Task: estimate the DD-r2SCANH with spin-orbit coupling result for AsBiO3 [P21/m, #11].
Answer: excess of the least direct gap over the band gap by DD-r2SCANH 0.08 eV

Task: estimate the PBEsol result for D022 TaAl3 [I4/mmm].
Answer: resistivity at 300 K of a square wire 8 nm wide 69.1 μΩ cm

Task: estimate the a calculation of effective masses (r2SCAN on HSE06's structure, without spin-orbit coupling) result for Cd2ScAsO6 [R-3].
Answer: hole mass in the lightest direction 2.35 mₑ, hole mass in the heaviest direction 2.84 mₑ, holes' distance to the next band at their edge 0.00 eV, electrons' least distance to the next band, among the states near their edge 2.26 eV and holes' least distance to the next band, among the states near their edge 0.00 eV

Q: What does HSE06 give for ScOBr [Pmmn]?
A: The computed least direct gap is 4.86 eV.

Q: What does r2SCAN+rVV10 give for CrITe2 [Cmcm, #63]?
A: The largest atomic moment is 3.11 μB, the magnetisation is 0.00 T and the lead of parallel spins over the best other order is -8 meV per magnetic atom.

Task: estimate the r2SCAN result for Th2Pb [I4/mmm].
Answer: volume 32 Å³/atom

Q: What does r2SCAN give for ClSb2Se [R-3m, #166] (temperature: 300)?
A: The Seebeck coefficient without doping at 300 K on which both models of scattering agree is -61 μV/K.

Task: estimate the r2SCAN+rVV10 result for copper(I) orthovanadate (Cu3VO4) [I-42m, #121] (remark: without LO-TO splitting).
Answer: highest zone-center phonon frequency 700 cm-1